Relaxed structures from a DFT study of the reaction N-H* + N-Zr(C5H5)(NMe2)2* → (N)2Zr(C5H5)(NMe2)* + HNMe2 (later ligand exchange; following N-H* + ZrCp(NMe2)3 → N-Zr(C5H5)(NMe2)2* + HNMe2; the grafted Zr is bonded to one NH of the surface) on β-Si3N4(0001) with 6.0 NH2 and 6.0 NH per nm²

They can include metastable forms, forms that only their symmetry keeps from distorting, and reference structures, such as a clean host or a free molecule. Many lattices were held, and may come from another functional. Learned potentials proposed many of the starting structures, and made any amorphous part.

A slab (7 C, 54 H, 70 N, 45 Si and 1 Zr atoms), relaxed in r2SCAN+rVV10 with the first 60 atoms held:
177
Lattice="13.1581 0 0 -6.5791 11.3953 0 0 0 27.5" pbc="T T F"
H 10.907 0.976 6
H 6.859 1.361 6
H 1.971 1.461 6
H 4.328 4.775 6
H 0.28 5.159 6
H 8.55 5.26 6
H -2.251 8.573 6
H 6.859 8.958 6
H 1.971 9.058 6
H 4.546 1.866 6.36
H -0.657 2.727 6.36
H 9.269 3.005 6.359
H -2.033 5.664 6.36
H 5.922 6.525 6.36
H 2.689 6.803 6.359
H 4.546 9.463 6.36
H -0.657 10.323 6.36
H -3.89 10.602 6.359
N 8.772 0 7.197
Si 10.487 0.212 7.197
Si 7.731 1.379 7.197
Si 1.52 2.207 7.197
N -0.203 2.392 7.197
N 4.609 2.426 7.197
N 8.752 2.779 7.197
N 2.193 3.798 7.197
Si 3.908 4.011 7.197
Si 1.152 5.177 7.197
Si 8.099 6.006 7.197
N -1.97 6.225 7.197
N 6.376 6.191 7.197
N 2.173 6.577 7.197
N -4.386 7.597 7.197
Si -2.672 7.809 7.197
Si 7.731 8.975 7.197
Si 1.52 9.804 7.197
N -0.203 9.989 7.197
N 4.609 10.023 7.197
N -4.406 10.375 7.197
N 4.386 0 8.649
N 10.985 1.02 8.649
N 1.97 1.372 8.649
N 6.783 1.406 8.649
Si 5.059 1.591 8.649
Si -1.152 2.42 8.649
Si 9.251 3.586 8.649
N -2.193 3.799 8.649
N 4.406 4.818 8.649
N 0.203 5.205 8.649
N 8.549 5.171 8.649
Si -1.52 5.389 8.649
Si 5.427 6.218 8.649
Si 2.672 7.384 8.649
N 4.386 7.597 8.649
N -2.173 8.617 8.649
N 1.97 8.969 8.649
N 6.782 9.003 8.649
Si 5.059 9.188 8.649
Si -1.152 10.017 8.649
Si -3.908 11.183 8.649
N 8.776 0.004 10.122
Si 10.496 0.201 10.1
Si 7.74 1.391 10.099
Si 1.505 2.207 10.098
N -0.218 2.395 10.093
N 4.618 2.413 10.096
N 8.758 2.794 10.094
N 2.194 3.796 10.146
Si 3.916 3.999 10.11
Si 1.158 5.184 10.104
Si 8.083 6.006 10.104
N -1.961 6.21 10.098
N 6.357 6.186 10.101
N 2.179 6.587 10.09
N -4.385 7.595 10.128
Si -2.664 7.795 10.102
Si 7.739 8.983 10.099
Si 1.507 9.812 10.095
N -0.218 9.988 10.092
N 4.624 10.011 10.095
N -4.399 10.387 10.089
N 1.954 1.372 11.548
Si 2.67 7.411 11.537
N 1.967 8.987 11.54
Si -3.905 11.19 11.549
N 10.996 1.008 11.55
N 6.798 1.417 11.552
Si 5.081 1.583 11.554
Si -1.167 2.418 11.551
Si 9.24 3.603 11.555
N 10.958 3.801 11.646
N 4.405 4.8 11.571
N 0.211 5.196 11.557
N 8.531 5.176 11.557
Si -1.506 5.383 11.56
Si 5.415 6.202 11.569
N -2.162 8.588 11.559
N 6.798 9.004 11.554
Si 5.08 9.184 11.556
Si -1.159 9.997 11.556
N -2.189 11.391 11.645
N 4.389 7.598 11.651
N -0.155 2.448 12.927
N 4.58 2.448 12.939
N 8.745 2.732 12.938
N 2.135 6.547 12.898
N -0.15 10.007 12.932
N 4.578 10.059 12.936
N -4.38 10.282 12.916
Si 10.481 0.233 13.01
Si 7.724 1.365 13.015
Si 1.534 2.201 13.004
Si 1.116 5.181 13.032
Si 8.114 5.989 13.031
N -1.969 6.243 12.962
N 6.414 6.183 12.957
Si -2.665 7.805 13.026
Si 7.733 8.932 13.011
Si 1.546 9.81 13.005
Si 3.93 4.022 13.053
N 8.778 0.009 13.161
N 2.202 3.8 13.229
N 8.784 7.573 13.18
H 4.18 1.818 13.634
H 9.501 2.692 13.623
H -0.491 3.101 13.634
H 4.139 9.427 13.609
H -3.607 10.216 13.582
H -0.491 10.675 13.625
H -2.362 5.614 13.663
H 2.764 6.691 13.684
H 6.058 6.819 13.671
H 1.793 0.298 14.302
N 10.921 1.14 14.416
N 2.063 1.275 14.351
N 6.729 1.283 14.427
N 8.688 5.164 14.437
N -2.239 8.724 14.427
N 6.734 8.88 14.42
N 2.143 9.037 14.411
H 6.058 9.624 14.533
H 11.904 1.33 14.555
H 6.073 2.035 14.588
H 8.358 4.221 14.59
N 4.173 4.749 14.585
N 0.499 5.059 14.627
H -1.254 8.909 14.57
H 1.92 8.096 14.712
H 5.121 4.918 14.903
H -0.227 5.704 14.924
H 1.827 1.669 15.247
H 2.248 9.653 15.204
H 10.48 0.83 15.273
H 7.223 1.032 15.274
H 8.639 5.714 15.285
H -2.679 8.407 15.281
H 7.231 8.697 15.281
Zr 2.364 4.725 15.661
H 4.605 6.986 15.928
N 2.55 6.724 16.278
H 3.464 1.786 16.542
H 3.77 8.433 16.496
C 3.821 7.337 16.602
H 0.792 2.144 16.871
H 0.528 6.818 16.86
H 1.37 8.37 16.893
C 2.98 2.605 17.055
C 1.49 7.29 17.085
C 1.584 2.801 17.207
H 4.136 7.132 17.643
C 3.639 3.686 17.683
H 4.71 3.838 17.718
C 1.387 4.004 17.927
H 0.431 4.43 18.2
C 2.66 4.541 18.228
H 1.671 7.182 18.169
H 2.851 5.457 18.767

A slab (7 C, 54 H, 70 N, 45 Si and 1 Zr atoms), relaxed in r2SCAN+rVV10 with the first 60 atoms held:
177
Lattice="13.1581 0 0 -6.5791 11.3953 0 0 0 27.5" pbc="T T F"
H 10.907 0.976 6
H 6.859 1.361 6
H 1.971 1.461 6
H 4.328 4.775 6
H 0.28 5.159 6
H 8.55 5.26 6
H -2.251 8.573 6
H 6.859 8.958 6
H 1.971 9.058 6
H 4.546 1.866 6.36
H -0.657 2.727 6.36
H 9.269 3.005 6.359
H -2.033 5.664 6.36
H 5.922 6.525 6.36
H 2.689 6.803 6.359
H 4.546 9.463 6.36
H -0.657 10.323 6.36
H -3.89 10.602 6.359
N 8.772 0 7.197
Si 10.487 0.212 7.197
Si 7.731 1.379 7.197
Si 1.52 2.207 7.197
N -0.203 2.392 7.197
N 4.609 2.426 7.197
N 8.752 2.779 7.197
N 2.193 3.798 7.197
Si 3.908 4.011 7.197
Si 1.152 5.177 7.197
Si 8.099 6.006 7.197
N -1.97 6.225 7.197
N 6.376 6.191 7.197
N 2.173 6.577 7.197
N -4.386 7.597 7.197
Si -2.672 7.809 7.197
Si 7.731 8.975 7.197
Si 1.52 9.804 7.197
N -0.203 9.989 7.197
N 4.609 10.023 7.197
N -4.406 10.375 7.197
N 4.386 0 8.649
N 10.985 1.02 8.649
N 1.97 1.372 8.649
N 6.783 1.406 8.649
Si 5.059 1.591 8.649
Si -1.152 2.42 8.649
Si 9.251 3.586 8.649
N -2.193 3.799 8.649
N 4.406 4.818 8.649
N 0.203 5.205 8.649
N 8.549 5.171 8.649
Si -1.52 5.389 8.649
Si 5.427 6.218 8.649
Si 2.672 7.384 8.649
N 4.386 7.597 8.649
N -2.173 8.617 8.649
N 1.97 8.969 8.649
N 6.782 9.003 8.649
Si 5.059 9.188 8.649
Si -1.152 10.017 8.649
Si -3.908 11.183 8.649
N 8.767 0 10.123
Si 10.487 0.198 10.095
Si 7.736 1.392 10.1
Si 1.51 2.209 10.105
N -0.215 2.39 10.09
N 4.614 2.412 10.093
N 8.756 2.796 10.095
N 2.195 3.801 10.146
Si 3.915 3.998 10.097
Si 1.158 5.191 10.109
Si 8.088 6.009 10.099
N -1.958 6.21 10.1
N 6.363 6.19 10.089
N 2.181 6.591 10.095
N -4.385 7.599 10.129
Si -2.663 7.796 10.104
Si 7.739 8.99 10.103
Si 1.504 9.806 10.099
N -0.22 9.987 10.093
N 4.618 10.011 10.093
N -4.399 10.393 10.099
N 10.971 1.007 11.541
Si -1.173 2.404 11.537
N 4.415 4.804 11.547
Si 5.421 6.216 11.548
N 1.973 1.385 11.56
N 6.787 1.422 11.551
Si 5.068 1.579 11.551
Si 9.243 3.605 11.556
N 10.963 3.798 11.65
N 0.219 5.215 11.567
N 8.541 5.183 11.554
Si -1.501 5.385 11.567
Si 2.669 7.407 11.552
N 4.389 7.602 11.644
N -2.168 8.598 11.558
N 1.953 8.977 11.552
N 6.802 9.027 11.56
Si 5.081 9.191 11.556
Si -1.162 10 11.555
Si -3.911 11.199 11.562
N -2.192 11.388 11.646
N -0.159 2.375 12.9
N 4.532 2.44 12.926
N 8.738 2.732 12.936
N 6.444 6.26 12.915
N 2.17 6.541 12.937
N -0.16 10.008 12.938
N 4.566 10.058 12.933
Si 10.47 0.23 13.006
Si 7.716 1.362 13.011
Si 1.533 2.179 13.036
Si 3.905 4.027 13.004
Si 1.129 5.194 13.047
Si 8.136 6.029 13.011
N -1.985 6.258 12.954
Si -2.663 7.829 13.031
Si 7.732 8.982 13.028
Si 1.535 9.805 13.016
N -4.423 10.367 12.965
N 8.762 0 13.164
N 2.186 3.811 13.227
N -4.371 7.618 13.181
H 4.135 1.822 13.633
H 9.505 2.667 13.609
H 2.917 6.506 13.632
H 6.116 6.963 13.581
H 4.161 9.428 13.626
H -0.502 10.685 13.621
H -0.6 2.851 13.682
H -2.359 5.632 13.667
H -3.684 10.345 13.668
H 5.428 5.201 14.295
N 10.845 1.131 14.414
N 6.709 1.292 14.416
N 4.448 4.942 14.352
N 8.679 5.188 14.42
N -2.23 8.731 14.439
N 6.722 8.889 14.428
N 2.098 8.979 14.428
H 8.375 4.229 14.53
N 1.945 1.716 14.635
H 6.051 2.048 14.55
N 0.368 5.045 14.573
H 1.776 8.032 14.576
H -1.248 8.925 14.582
H 6.072 9.65 14.573
H 11.774 1.405 14.71
H 1.734 0.77 14.939
H -0.25 5.783 14.888
H 10.266 0.903 15.21
H 4.24 4.529 15.247
H 7.197 1.071 15.274
H 8.586 5.708 15.283
H -2.669 8.401 15.29
H 7.218 8.665 15.281
H 2.051 9.524 15.28
Zr 1.301 3.509 15.661
H -1.819 4.262 15.857
N -0.519 2.668 16.277
H 10.544 2.818 16.488
H 3.289 5.962 16.477
C -1.708 3.44 16.568
H 11.853 0.81 16.92
H 0.458 0.914 16.92
H 4.304 3.483 16.921
C 2.812 5.157 17.018
C -0.455 1.487 17.113
C 3.334 3.856 17.225
H -1.701 3.862 17.591
C 1.538 5.214 17.626
H 0.874 6.068 17.617
C 2.376 3.112 17.958
H -0.479 1.724 18.192
C 1.273 3.959 18.211
H 2.481 2.083 18.273
H 0.374 3.687 18.744

A slab (7 C, 54 H, 70 N, 45 Si and 1 Zr atoms), relaxed in r2SCAN+rVV10 with the first 60 atoms held:
177
Lattice="13.1581 0 0 -6.5791 11.3953 0 0 0 27.5" pbc="T T F"
H 10.907 0.976 6
H 6.859 1.361 6
H 1.971 1.461 6
H 4.328 4.775 6
H 0.28 5.159 6
H 8.55 5.26 6
H -2.251 8.573 6
H 6.859 8.958 6
H 1.971 9.058 6
H 4.546 1.866 6.36
H -0.657 2.727 6.36
H 9.268 3.005 6.359
H -2.033 5.664 6.36
H 5.922 6.525 6.36
H 2.69 6.803 6.359
H 4.546 9.463 6.36
H -0.657 10.323 6.36
H -3.89 10.602 6.359
N 8.772 0 7.197
Si 10.487 0.212 7.197
Si 7.731 1.378 7.197
Si 1.52 2.207 7.197
N -0.203 2.392 7.197
N 4.609 2.426 7.197
N 8.752 2.779 7.197
N 2.193 3.798 7.197
Si 3.908 4.011 7.197
Si 1.152 5.177 7.197
Si 8.099 6.006 7.197
N -1.97 6.225 7.197
N 6.376 6.19 7.197
N 2.173 6.577 7.197
N -4.386 7.597 7.197
Si -2.672 7.809 7.197
Si 7.731 8.975 7.197
Si 1.52 9.804 7.197
N -0.203 9.989 7.197
N 4.609 10.023 7.197
N -4.406 10.375 7.197
N 4.386 0 8.649
N 10.985 1.02 8.649
N 1.97 1.372 8.649
N 6.782 1.406 8.649
Si 5.059 1.591 8.649
Si -1.152 2.42 8.649
Si 9.251 3.586 8.649
N -2.193 3.798 8.649
N 4.406 4.818 8.649
N 0.203 5.205 8.649
N 8.549 5.171 8.649
Si -1.52 5.39 8.649
Si 5.427 6.218 8.649
Si 2.672 7.384 8.649
N 4.386 7.597 8.649
N -2.173 8.617 8.649
N 1.97 8.969 8.649
N 6.782 9.003 8.649
Si 5.059 9.188 8.649
Si -1.152 10.017 8.649
Si -3.908 11.183 8.649
N 8.768 0 10.127
Si 10.488 0.196 10.093
Si 7.736 1.392 10.102
Si 1.51 2.21 10.104
N -0.215 2.389 10.086
N 4.612 2.41 10.093
N 8.758 2.794 10.095
N 2.193 3.801 10.148
Si 3.915 3.998 10.099
Si 1.157 5.192 10.112
Si 8.087 6.011 10.099
N -1.956 6.212 10.1
N 6.363 6.191 10.089
N 2.179 6.593 10.096
N -4.385 7.601 10.13
Si -2.663 7.797 10.105
Si 7.738 8.99 10.104
Si 1.503 9.805 10.101
N -0.22 9.989 10.094
N 4.618 10.009 10.093
N -4.399 10.394 10.1
N 10.98 1.005 11.54
Si -1.173 2.408 11.53
N 4.414 4.802 11.542
Si 5.419 6.212 11.549
N 1.967 1.384 11.561
N 6.788 1.423 11.553
Si 5.068 1.583 11.554
Si 9.244 3.607 11.554
N -2.194 3.801 11.648
N 0.222 5.219 11.576
N 8.545 5.185 11.551
Si -1.498 5.389 11.567
Si 2.666 7.406 11.557
N 4.386 7.599 11.643
N -2.165 8.599 11.559
N 1.949 8.977 11.556
N 6.8 9.029 11.561
Si 5.079 9.185 11.556
Si -1.163 10.004 11.556
Si -3.912 11.199 11.565
N -2.194 11.392 11.649
N -0.153 2.419 12.892
N 4.541 2.45 12.927
N 8.745 2.73 12.934
N 6.45 6.257 12.905
N 2.17 6.545 12.947
N -0.163 10.014 12.939
N 4.552 10.051 12.932
Si 10.458 0.224 12.994
Si 7.714 1.368 13.016
Si 1.542 2.194 13.03
Si 3.927 4.045 13.021
Si 8.136 6.03 13.008
N -1.991 6.255 12.958
Si -2.661 7.831 13.032
Si 7.731 8.978 13.028
Si 1.529 9.805 13.019
N -4.424 10.364 12.964
Si 1.133 5.195 13.062
N 8.758 0.003 13.173
N -4.368 7.618 13.183
N 2.203 3.817 13.254
H 9.506 2.674 13.613
H -0.539 3.064 13.58
H 2.938 6.49 13.621
H 6.101 6.925 13.594
H 4.126 9.419 13.612
H -0.509 10.685 13.626
H 4.172 1.835 13.65
H -2.403 5.63 13.651
H -3.688 10.346 13.67
N 4.438 4.98 14.347
N 10.908 1.144 14.379
N 6.714 1.306 14.426
H 5.423 5.188 14.41
N 8.678 5.186 14.42
N -2.229 8.734 14.44
N 6.719 8.887 14.427
N 2.096 8.985 14.43
H 11.897 1.331 14.472
H 8.346 4.236 14.531
N 1.907 1.679 14.625
H 6.071 2.073 14.576
N 0.356 5.003 14.576
H 1.793 8.03 14.572
H -1.245 8.913 14.591
H 6.039 9.625 14.551
H -0.428 5.59 14.831
H 1.641 0.736 14.89
H 4.002 4.716 15.237
H 10.511 0.823 15.253
H 7.211 1.076 15.277
H 8.568 5.713 15.277
H -2.676 8.405 15.287
H 7.207 8.681 15.289
H 2.038 9.525 15.284
Zr 1.339 3.475 15.674
H 11.328 3.154 15.912
H -0.439 0.879 16.333
C -1.001 3.025 16.594
N 2.985 4.286 16.676
H 2.228 6.241 16.705
C -0.271 1.835 16.807
H 3.905 2.417 16.934
H 3.951 6.12 17.092
C 2.974 5.625 17.22
H 4.954 3.803 17.277
C 3.92 3.425 17.365
C -0.434 4.031 17.421
H -0.76 5.061 17.478
C 0.746 2.106 17.755
H 1.484 1.399 18.111
C 0.625 3.455 18.151
H 2.742 5.639 18.3
H 3.697 3.339 18.444
H 1.261 3.968 18.858

A slab (7 C, 54 H, 70 N, 45 Si and 1 Zr atoms), relaxed in r2SCAN+rVV10 with the first 60 atoms held:
177
Lattice="13.1581 0 0 -6.5791 11.3953 0 0 0 27.5" pbc="T T F"
H 10.907 0.976 6
H 6.859 1.361 6
H 1.971 1.461 6
H 4.328 4.775 6
H 0.28 5.159 6
H 8.55 5.26 6
H -2.251 8.573 6
H 6.859 8.958 6
H 1.971 9.058 6
H 4.546 1.866 6.36
H -0.657 2.727 6.36
H 9.269 3.005 6.359
H -2.033 5.664 6.36
H 5.922 6.525 6.36
H 2.689 6.803 6.359
H 4.546 9.463 6.36
H -0.657 10.323 6.36
H -3.89 10.602 6.359
N 8.772 0 7.197
Si 10.487 0.212 7.197
Si 7.731 1.379 7.197
Si 1.52 2.207 7.197
N -0.203 2.392 7.197
N 4.609 2.426 7.197
N 8.752 2.779 7.197
N 2.193 3.798 7.197
Si 3.908 4.011 7.197
Si 1.152 5.177 7.197
Si 8.099 6.006 7.197
N -1.97 6.225 7.197
N 6.376 6.191 7.197
N 2.173 6.577 7.197
N -4.386 7.597 7.197
Si -2.672 7.809 7.197
Si 7.731 8.975 7.197
Si 1.52 9.804 7.197
N -0.203 9.989 7.197
N 4.609 10.023 7.197
N -4.406 10.375 7.197
N 4.386 0 8.649
N 10.985 1.02 8.649
N 1.97 1.372 8.649
N 6.783 1.406 8.649
Si 5.059 1.591 8.649
Si -1.152 2.42 8.649
Si 9.251 3.586 8.649
N -2.193 3.799 8.649
N 4.406 4.818 8.649
N 0.203 5.205 8.649
N 8.549 5.171 8.649
Si -1.52 5.389 8.649
Si 5.427 6.218 8.649
Si 2.672 7.384 8.649
N 4.386 7.597 8.649
N -2.173 8.617 8.649
N 1.97 8.969 8.649
N 6.782 9.003 8.649
Si 5.059 9.188 8.649
Si -1.152 10.017 8.649
Si -3.908 11.183 8.649
N 8.769 0 10.126
Si 10.488 0.196 10.093
Si 7.736 1.392 10.101
Si 1.51 2.21 10.103
N -0.215 2.39 10.085
N 4.612 2.411 10.092
N 8.758 2.794 10.094
N 2.193 3.801 10.147
Si 3.915 3.998 10.098
Si 1.157 5.192 10.112
Si 8.087 6.011 10.099
N -1.955 6.212 10.1
N 6.363 6.192 10.088
N 2.179 6.593 10.096
N -4.385 7.601 10.131
Si -2.663 7.797 10.104
Si 7.738 8.99 10.104
Si 1.504 9.805 10.101
N -0.22 9.989 10.094
N 4.618 10.009 10.093
N -4.399 10.393 10.099
N 10.98 1.005 11.539
Si -1.173 2.408 11.53
N 4.415 4.803 11.541
Si 5.419 6.213 11.548
N 1.967 1.383 11.559
N 6.788 1.423 11.552
Si 5.069 1.584 11.553
Si 9.245 3.607 11.554
N -2.194 3.801 11.648
N 0.222 5.218 11.577
N 8.545 5.185 11.551
Si -1.498 5.39 11.568
Si 2.665 7.405 11.557
N 4.386 7.599 11.644
N -2.165 8.599 11.558
N 1.949 8.976 11.555
N 6.8 9.029 11.561
Si 5.078 9.186 11.556
Si -1.163 10.004 11.556
Si -3.911 11.199 11.563
N -2.193 11.392 11.648
N -0.153 2.42 12.892
N 4.543 2.451 12.927
N 8.745 2.731 12.933
N 6.451 6.258 12.905
N 2.169 6.544 12.948
N -0.163 10.014 12.939
N 4.553 10.052 12.932
Si 10.458 0.225 12.993
Si 7.714 1.368 13.015
Si 1.543 2.192 13.027
Si 3.927 4.045 13.018
Si 8.136 6.03 13.007
N -1.99 6.256 12.958
Si -2.661 7.832 13.032
Si 7.731 8.978 13.027
Si 1.53 9.805 13.019
N -4.423 10.363 12.963
Si 1.133 5.193 13.065
N 8.758 0.003 13.171
N -4.368 7.618 13.182
N 2.204 3.814 13.252
H 4.174 1.835 13.65
H 9.506 2.673 13.611
H -0.534 3.07 13.577
H 2.937 6.49 13.622
H 6.101 6.924 13.594
H 4.126 9.42 13.612
H -0.509 10.683 13.626
H -2.402 5.631 13.652
H -3.686 10.344 13.667
N 4.435 4.984 14.344
N 10.906 1.149 14.377
N 6.715 1.307 14.426
H 5.42 5.19 14.41
N 8.68 5.186 14.418
N -2.231 8.738 14.439
N 6.72 8.888 14.427
N 2.097 8.986 14.43
H 11.894 1.343 14.467
H 8.351 4.235 14.529
H 6.04 9.627 14.549
N 1.908 1.671 14.62
H 6.074 2.076 14.574
N 0.359 4.995 14.58
H 1.795 8.031 14.573
H -1.248 8.914 14.593
H -0.424 5.581 14.84
H 1.649 0.725 14.879
H 3.996 4.716 15.231
H 10.512 0.829 15.252
H 7.214 1.081 15.277
H 8.571 5.711 15.277
H -2.683 8.415 15.285
H 7.21 8.687 15.288
H 2.041 9.526 15.283
Zr 1.344 3.461 15.675
H -1.822 3.176 15.935
H -0.459 0.875 16.312
C -0.991 3.024 16.609
N 3.003 4.25 16.668
C -0.276 1.822 16.799
H 3.929 2.376 16.849
H 2.241 6.2 16.773
H 3.976 6.078 17.095
H 4.991 3.754 17.19
C 3.006 5.575 17.245
C 3.961 3.373 17.303
C -0.403 4.01 17.447
H -0.712 5.044 17.521
C 0.753 2.063 17.742
H 1.484 1.342 18.083
C 0.654 3.407 18.159
H 2.813 5.559 18.333
H 3.773 3.262 18.386
H 1.303 3.9 18.869
